Computed values

the aqueous cleavage of the Si-O bond of SiF3-OSi(NH2)3 (a cluster model of silicon oxynitride) by HF with H3O⁺, 3 further explicit waters, etchant at 1 mol/L, its parts already together, associative path | ωB97M-V/C-PCM//B3LYP-D4 (remark: this method missed its lab check; in ωB97M-V/SMD it lies below a neighboring minimum, so is no barrier from that side) | G(TS3, H transfer) − G(isolated reactants) at 25 °C -45.7 kJ/mol
Si-N hydrolysis in Si(OH)3-N(SiH3)2 (SiN cluster model, aqueous, ethylenediamine-assisted), 3 additional explicit H₂O, etchant at 1 mol L⁻¹, associative reaction path | ωB97M-V/SMD//B3LYP-D4 (remark: this method missed its lab check; in ωB97M-V/SMD it lies below a neighboring minimum, so is no barrier from that side) | Gibbs free energy of TS3 (Si-N bond cleavage and H transfer) relative to the separated reactants at 25 °C 47.5 kJ/mol
Si-Si bond cleavage in Si(OH)2F-SiH3 (a cluster model of silicon) by HF2⁻ in aqueous solution, 3 additional explicit H₂O, etchant at 1 mol L⁻¹, associative reaction path | r2SCAN-D4/SMD//B3LYP-D4 (remark: this method missed its lab check; in ωB97M-V/SMD it lies below a neighboring minimum, so is no barrier from that side) | G(TS3, H transfer) − G(isolated reactants) at 25 °C 21.0 kJ/mol
Si–Ge bond-breaking reaction in the etching of SiGe by aqueous HF2⁻ with NH4⁺, modeled by the SiH2(GeH3)-GeH3 cluster, 1 M pre-complexed etchant, +3 explicit H2O, associative route | ωB97M-V/SMD//B3LYP-D4 (remark: this method missed its lab check; no saddle was found, so a constrained structure stands in for it) | G(TS3) − ΣG(isolated reactants) for Si–F bond making with H transfer at 25 °C 85.8 kJ/mol
the aqueous cleavage of the Ti-N bond of Ti(OH)3-NHTi(OH)3 (a cluster model of the oxidised surface of a nitride of Ti) by H2O2 (keeping its O-O bond), 3 further explicit waters, etchant at 1 mol/L, a path on which the metal first binds the new group | ωB97M-V/C-PCM//B3LYP-D4 (remark: this method missed its lab check; in ωB97M-V/SMD it lies below a neighboring minimum, so is no barrier from that side; includes the metal's uptake of water; the metal may hold too few waters; forms with a further bridge, which can be much lower, were left out) | G(TS3) − ΣG(isolated reactants) for Ti–O bond making with H transfer at 25 °C -43.3 kJ/mol
Si-O cleavage by aqueous HF/H3PO4 in a Si(OH)2F-OSiH3 cluster representing SiO2, 1 M pre-complexed etchant, +3 explicit H2O, associative route | ωB97M-V/SMD//B3LYP-D4 (remark: this method missed its lab check; in ωB97M-V/SMD it lies below a neighboring minimum, so is no barrier from that side) | Gibbs free energy of TS3 (Si-O bond cleavage) relative to the separated reactants at 25 °C 29.8 kJ/mol
aqueous cleavage of the Si-Si bond of SiH(OSiH3)2-SiH3 (a cluster model of silicon's native oxide) by HF, 3 additional explicit H₂O, etchant at 1 mol L⁻¹, associative reaction path | r2SCAN-D4/SMD//B3LYP-D4 (remark: this method missed its lab check; in ωB97M-V/SMD it lies below a neighboring minimum, so is no barrier from that side) | Gibbs free energy change at 25 °C from the separated reactants to the third transition state (2 H transfers) 58.0 kJ/mol
the aqueous cleavage of the Ge-O bond of GeF3-OSiH3 (a cluster model of SiGe's oxide) by HF, 3 further explicit waters, etchant at 1 mol/L, associative path | ωB97M-V/SMD//B3LYP-D4 (remark: this method missed its lab check; in ωB97M-V/SMD it lies below a neighboring minimum, so is no barrier from that side) | G(TS3, H transfer) − G(isolated reactants) at 25 °C -51.3 kJ/mol | G(TS4) − G(separated reactants) for H transfer at 25 °C -35.4 kJ/mol